DFT results

Formula & Symmetry & Case & Functional & Volume [Å³/atom] \\
\hline
PdNiSn4 & P4/mmm & at 6 GPa & vdW-DF3-opt1 & 20.0 \\